## gas-phase dissociation AuMe3⁻ → AuMe2⁻ + CH3
ωB97M-V//ωB97X-D3(BJ) results
remark: not checked against measurements
energy of dissociation at 0 K: 0.29 eV

## amorphous In-Ga-Zn oxide (In:Ga:Zn = 10:1:1), O atom (bonded to 4 In; 3.13 Å from the defect) at an O vacancy (charge 0; the missing O was bonded to 4 In; nearest metals In at 1.9 Å, In at 2.1 Å, In at 2.3 Å, In at 2.3 Å and In at 3.4 Å)
DFT (r2SCAN) results
remark: such values missed their lab check; a learned potential made the glass
¹⁷O quadrupolar coupling constant C_Q: -1.86 MHz
quadrupole asymmetry parameter η: 0.46

## interstitial H near the interface of amorphous Al2O3 on amorphous In3GaZn2O8, 0.5 Å into the amorphous In3GaZn2O8 from interface 1, bonded to 1 O at charge +1, bonded to 1 In + 1 Zn at charge -1
TASK results
remark: one site in one model; one charge is only metastable; the glass itself may hold the carrier; its depth differs with its charge; the same calculation in HSE06 missed its lab check
trap energy ET − EV for the +1/-1 transition, with respect to the a-In3GaZn2O8 valence band: 2.49 eV

## otherwise Cl-covered Si(001)-2×1, reaction NH3(g) → NH2* + H* (dissociative adsorption) at the two atoms of one dimer (bare Si and bare Si), 2.36 nm² cell
HSE06-D3(BJ)//r2SCAN+rVV10 with a CCSD(T) cluster correction results
remark: r2SCAN+rVV10 missed its lab check on barriers
forward barrier from the adsorbed state: 1.25 eV
TS energy relative to isolated reactants: -0.69 eV
Ea (reverse): 1.91 eV

## tetragonal SrPd2As2 (I4/mmm), r²SCAN geometry
PBEsol + Boltzmann transport with a constant mean free path results
remark: the same calculation in r2SCAN missed its lab check
Hall carrier density at 295 K from the absolute value of the average Hall coefficient: 18.4 ×10²² cm⁻³
Hall mobility μH at 295 K per nanometer of mean free path: 0.230 cm² V⁻¹ s⁻¹

## B1 magnesium monoxide, (V_O + Na_Mg) complex, lowest-energy structure taken separately for each charge
hybrid DFT (HSE06) results
remark: the supercell may bias an open shell's anisotropy; not checked against measurements
change in defect formation energy at -1.5% volumetric strain under hydrostatic deformation, charge state 0: 94 meV
change in defect formation energy at +1.5% volumetric strain under hydrostatic deformation, charge state 0: -98 meV
formation energy relative to the unstrained crystal at -2% biaxial strain in the (001) plane, most stable orientation, defect charge 0: 125 meV
formation energy relative to the unstrained crystal at +2% biaxial strain in the (001) plane, most stable orientation, defect charge 0: -261 meV
formation enthalpy change of the defect in charge state 0 with uniaxial loading along [110] to -1% strain, preferred orientation: 30 meV
formation enthalpy change of the defect in charge state 0 with uniaxial loading along [110] to +1% strain, preferred orientation: -63 meV

## α-quartz SiO2 (P3221), Al on Si's site next to interstitial Cu, charge +1, spin 1/2, about C1 symmetry, nucleus: O with 2 Si at 1.68 Å and 1 Cu at 1.92 Å, 1.92 Å from the atom with the most spin
hybrid DFT (HSE06) results
PAW-sphere p spin population of the atom: 0.027 electrons

## amorphous InGaZnO4 quenched at 270 K/ps, O atom (bonded to 2 Ga and 2 Zn; 2.38 Å from the defect) at an O vacancy holding two H (charge 0; as two H on metals; the missing O was bonded to 2 In and 2 Zn; nearest metals Zn at 1.8 Å, Zn at 2.0 Å, In at 2.2 Å, Ga at 3.4 Å and Ga at 3.5 Å)
HSE06 on r2SCAN geometries results
remark: such values missed their lab check; a learned potential made the glass; includes a lasting rearrangement of the glass
¹⁷O quadrupolar coupling constant C_Q: 4.03 MHz

## clean (0001) surface of ruthenium, C atom (in C14H17Ru; bonded to 3 C and Ru; C-C 1.43 to 1.50 Å, C-Ru 2.17 Å) of the adsorbed product of the step Ru(EtCp)2 → C14H17Ru* + H* (Ru(EtCp)2 dissociates at a C-H bond of an ethyl's CH3), θ = 0.99 nm⁻²
r2SCAN on r2SCAN+rVV10 geometries results
remark: the product may have lower forms; the hole is probably overscreened in this small cell; a charge-transfer final state, so the main line may lie higher
QTAIM charge of C in the presence of the core hole, including the hole's charge: -1.19 e
adsorbate Bader electron gain in the core-hole state (overstates charge transfer): 0.74

## amorphous In-Zn oxide (In:Zn = 1:5), O atom (bonded to 4 Zn; 2.97 Å from the defect) at an O vacancy holding one H (charge -1; as H on metal; the missing O was bonded to 4 Zn; nearest metals Zn at 1.8 Å, Zn at 1.9 Å, Zn at 2.4 Å, Zn at 2.6 Å and Zn at 3.2 Å)
HSE06 on r2SCAN geometries results
remark: such values missed their lab check; a learned potential made the glass; it may ionize in a larger cell; metals trap two of the electrons, and in HSE06 such forms are almost never as stable as charge +1; the sign means little, as η is near 1
¹⁷O quadrupolar coupling constant C_Q: 2.19 MHz

## Si0.5Ge0.5(100)-(2×1) with one H on each dimer atom, after exchanging 4.9 H per nm² for F, periodic surface cell, 1.23 nm² in area
HSE06//r2SCAN+rVV10 results
remark: a rebuilt layer, which a real surface needn't reach; one random arrangement of the alloy; r2SCAN+rVV10 missed its lab check on level shifts
E_vac(modified) − E_vac(unmodified), each relative to the potential deep in the slab: 0.89 eV

## an O vacancy with added H near the interface of amorphous Al2O3 on bixbyite In2O3(001), 0.1 Å into the amorphous Al2O3 from interface 1
DFT (r2SCAN) results
remark: one site in one model; a nearby site is lower; a lower state of another sort isn't counted; a lower structure may be missing; the passivant doesn't stay bonded at the defect; not checked against measurements
binding energy (positive if bound) relative to interstitial H 4.9 Å into the amorphous Al2O3 (Fermi level at the VBM of bixbyite In2O3): 0.07 eV
binding energy (positive if bound) relative to interstitial H 4.9 Å into the amorphous Al2O3 (Fermi level at mid-gap of bixbyite In2O3): 0.07 eV
binding energy (positive if bound) relative to interstitial H 4.9 Å into the amorphous Al2O3 (Fermi level at the CBM of bixbyite In2O3): 0.07 eV

## gas-phase reaction Co(EtCp)2 + NH3 → Co(EtCp)(NH2) + EtCpH
PBE0-D3(BJ) results
remark: not checked against measurements; a ground state's spin is unsure; the products need a change of spin; the barrier from the reactants' complex may be much higher
single-step enthalpy barrier at 298 K from separated reactants: 121.5 kJ mol⁻¹
ΔS^‡ of the elementary step at 298 K and 1 bar, vs. separated reactants: -150 J/(mol K)

## gas-phase reaction ZnH(NEtMe) → Zn(NEtMe) + H
a collision-limit estimate on ωB97M-V//PBE0-D3(BJ) results
remark: not checked against measurements
log10 of the upper-bound first-order rate constant (s⁻¹) in the high-pressure limit at 200 °C: -21.4
log10 of the upper-bound first-order rate constant (s⁻¹) in the high-pressure limit at 300 °C: -14.7
log10 of the upper-bound first-order rate constant (s⁻¹) in the high-pressure limit at 400 °C: -10.0

## outward diffusion of F at the Si-terminated NiSi2(111) surface, 2.0 F atoms/nm², from its most stable site up to 2.58 Å deep to that on the surface
r2SCAN+rVV10 on rescaled rev-vdW-DF2 geometries results
remark: not checked against measurements; a whole plane shifted sideways, so it may depend on the slab's size; a lower route may have been missed
overall electronic energy barrier (w/o ZPVE): 0.87 eV

## the gas-phase oxidative addition RhCl(CO) + SiH4 → RhH(SiH3)Cl(CO)
r2SCAN-D4//ωB97X-D3(BJ) results
remark: the same calculation in ωB97M-V missed its lab check on activation energies
TS enthalpy relative to isolated reactants (triplet surface, T = 298 K): 8.0 kJ mol⁻¹

## bare alpha-Al2O3 (0001), C atom (bonded to H and 2 C, and to Al of the surface) of intact adsorbed thiophene, θ = 0.73 nm⁻²
PBEsol ΔSCF on r2SCAN+rVV10 geometries results
remark: not checked against measurements
core-level C 1s binding-energy shift (relative to C bonded to H and 2 C in gaseous thiophene): 0.24 eV

## gas-phase reaction AlCl2(NEtMe) → AlCl2(NHMe) + C2H4
ωB97M(2)//PBE0-D3(BJ) results
remark: not checked against measurements
one-step activation enthalpy at 298 K: 315.1 kJ mol⁻¹

## gaseous Co(NMe2)2, name: bis(dimethylamido)cobalt
binary-encounter-Bethe (BEB) theory on Hartree-Fock orbitals with an ωB97M-V threshold results
remark: not checked against measurements; its ionization threshold is unsure; Hartree-Fock's electronic state may differ from DFT's
total electron ionization cross section at 50 eV: 17.3 Å²
total electron ionization cross section at 70 eV: 18.6 Å²
total electron ionization cross section at 100 eV: 18.3 Å²
total electron ionization cross section at 200 eV: 15.1 Å²
total electron ionization cross section at 500 eV: 9.16 Å²
total electron ionization cross section at 1000 eV: 5.65 Å²

## amorphous mixed oxide of indium, gallium and zinc in the atomic proportions 2:1:2, In atom (bonded to 5 O at 2.05 to 2.27 Å), melt-quench model no. 4, without defects
DFT (r2SCAN) results
remark: such values missed their lab check, which had only other elements; a learned potential made the glass
quadrupole coupling constant C_Q of ¹¹⁵In: 251 MHz
quadrupole asymmetry parameter η: 0.85

## gas-phase dissociative ionization e⁻ + OSiMe3 → SiMe3 + O⁺ + 2 e⁻, parent molecule: trimethylsiloxyl radical
PBE0-D3(BJ)//ωB97X-D3(BJ) results
remark: not checked against measurements
thermodynamic energy threshold E_thr at 0 K: 18.67 eV

## a-Si3N4 with 4.3 NH2/nm² and 4.3 NH/nm², reaction [C6H5S]* + HfCp(NMe2)3 → NMe2* + [C6H5S]Hf(C5H5)(NMe2)2 (HfCp(NMe2)3 = (cyclopentadienyl)tris(dimethylamido)hafnium) at a full inhibitor layer of benzenethiol (bound by PhSH + NH2* → C6H5S* + NH3; 3.4 per nm²), less one molecule per cell,, surface cell area 1.16 nm², p = 10 Pa
transition-state theory on optB88-vdW//r2SCAN+rVV10 results
remark: not checked against measurements; from a constrained structure, not a true saddle; its edge-sharing tetrahedra may be unusually reactive; one patch of a glass that a learned potential made; the slab has a lower form; with estimated vibrations
log10 of the rate constant from the adsorbed state in s⁻¹ at 250 °C: -30.4

## hexagonal LaTiGe3 (P63/mmc), r²SCAN geometry
r2SCAN + spin-orbit coupling + Boltzmann transport with a constant relaxation time results
remark: the same calculation in r2SCAN missed its lab check on Hall coefficients for a constant mean free path; a component's sign depends on the scattering that is assumed
initial slope dρ_H/dB of the ordinary Hall resistivity for B ∥ a at 295 K (negative if electron-like): 1.16 ×10⁻¹⁰ m³/C
low-field ordinary Hall coefficient RH at 295 K for B ∥ c: -4.49 ×10⁻¹⁰ m³/C
orientationally averaged weak-field ordinary Hall coefficient at 295 K: -0.724 ×10⁻¹⁰ m³/C

## slab model of the monoclinic Hf0.5Zr0.5O2 (111) surface (P21/c, free-standing, 5 cation layers), interleaved Hf and Zr planes, each face modified by 4 replacement(s) of one O with 2 F per 49 Å² cell
r2SCAN+rVV10 results
remark: not checked against measurements
layer-resolved ECoN, cation layer 1 from the higher-E_vac surface: 6.3
layer-resolved ECoN, cation layer 2 from the higher-E_vac surface: 6.7
layer-resolved ECoN, cation layer 3 from the higher-E_vac surface: 6.7
layer-resolved ECoN, cation layer 4 from the higher-E_vac surface: 6.7
layer-resolved ECoN, cation layer 5 from the higher-E_vac surface: 6.4